DFT results

| formula | space group | system | theory | remark | result |
|---|---|---|---|---|---|
| Al4N3P | P-43m | +2.25% biaxial strain in the (001) plane | r²SCAN | - | calculated band gap 0.00 eV |
| TaSi<sub>4</sub>C<sub>5</sub> | #156 | - | GFN1-xTB (tight binding) | doubtful: the cell is unstable against strain in DFT | bulk modulus 184 GPa |
| YNbS<sub>4</sub> | #13 | - | GGA-PBEsol | doubtful | static permittivity 26.3 |
| InCu | #194 | - | rev-vdW-DF2 | - | energy of formation 0.04 eV per atom |